DFT results

W diffusion along the Σ7 (21-30)[0001] symmetric tilt grain boundary in hcp Ru by DFT-PBEsol (remark: the same calculation in r2SCAN missed its lab check; may depend on the cell's width) => activation energy in the easiest direction minus the bulk value -2.67 eV, Q_gb − Q_v + E_seg (minimum over directions, E_seg < 0 for segregation) -3.06 eV
W diffusion along the Σ17 (530)[001] symmetric tilt grain boundary in bcc Mo by DFT-PBEsol (remark: the same calculation in r2SCAN missed its lab check; may depend on the cell's width) => activation energy in the easiest direction minus the bulk value -1.79 eV, Q_gb − Q_v + E_seg (minimum over directions, E_seg < 0 for segregation) -1.79 eV